{"formula": "the aqueous equilibrium [Mo(H2O)6]³⁺ + C2H4O7P2⁴⁻ ⇌ [Mo(C2H5O7P2)(OH)(H2O)3]⁻ + 2 H2O", "case": "ligand, in any protonation state: 1-hydroxyethane-1,1-diphosphonate", "xc": "ωB97M-V/SMD//B3LYP-D4 with no outer waters", "remark": "this method missed its lab check; the method's mean absolute error on like measurements is 9.3 log units", "log10 of the binding constant at 25 °C": 48.1, "standard Gibbs energy of reaction at 25 °C [kJ/mol]": -274.4}
{"formula": "binding of C4H5NO4²⁻ to [Ce(H2O)8]³⁺ in water to give [Ce(C4H5NO4)(H2O)6]⁺ and 2 H2O", "case": "ligand, in any protonation state: L-aspartate", "xc": "r2SCAN-D4/SMD//B3LYP-D4 with no outer waters", "remark": "the same calculation in ωB97M-V/SMD missed its lab check; the method's mean absolute error on like measurements is 10.1 log units; Ce's f orbital was held fixed, which can move it by several kJ/mol", "log10 of the binding constant at 25 °C": 17.3}
{"formula": "binding of Br⁻ to [ZnBr(H2O)5]⁺ in water to give [ZnBr2(H2O)2] and 3 H2O", "xc": "ωB97M-V/SMD//B3LYP-D4 with 12 explicit outer waters", "remark": "this method missed its lab check; the method's mean absolute error on like measurements is 2.5 log units; a structure keeps a stray imaginary mode", "log10 of the binding constant at 25 °C": 0.8, "standard Gibbs energy of reaction at 25 °C [kJ/mol]": -4.5}
{"formula": "the aqueous equilibrium [In(C6H4O2)2(H2O)2]⁻ + C6H4O2²⁻ ⇌ [In(C6H4O2)3]³⁻ + 2 H2O", "case": "ligand, in any protonation state: catecholate", "xc": "r2SCAN-D4/SMD//B3LYP-D4 with no outer waters", "remark": "the same calculation in ωB97M-V/SMD missed its lab check; the method's mean absolute error on like measurements is 10.1 log units", "log10 of the binding constant at 25 °C": 19.7}
{"formula": "solution-phase equilibrium C2H8N2 + [Pd(C2H8N2)(H2O)2]²⁺ ⇌ [Pd(C2H8N2)2]²⁺ + 2 H2O (solvent: water)", "case": "ligand, in any protonation state: ethylenediamine", "xc": "PBE0-D3(BJ)/SMD//B3LYP-D4 with 12 explicit outer waters", "remark": "the same calculation in ωB97M-V/SMD missed its lab check; the method's mean absolute error on like measurements is 3.3 log units; a structure keeps a stray imaginary mode", "log10 of the binding constant at 25 °C": 20.0}
{"formula": "reaction [In(H2O)6]³⁺ + CN⁻ ⇌ [In(CN)(H2O)5]²⁺ + H2O in aqueous solution", "case": "ligand, in any protonation state: cyanide", "xc": "PBE0-D3(BJ)/SMD//B3LYP-D4 with no outer waters", "remark": "the same calculation in ωB97M-V/SMD missed its lab check; the method's mean absolute error on like measurements is 10.0 log units", "log10 of the binding constant at 25 °C": 16.9}
{"formula": "the aqueous equilibrium [Bi(NH3)2(H2O)6]³⁺ + NH3 ⇌ [Bi(NH3)3(H2O)5]³⁺ + H2O", "xc": "ωB97M-V/SMD//B3LYP-D4 with no outer waters", "remark": "this method missed its lab check; the method's mean absolute error on like measurements is 9.3 log units", "log10 of the binding constant at 25 °C": 4.1, "standard Gibbs energy of reaction at 25 °C [kJ/mol]": -23.2}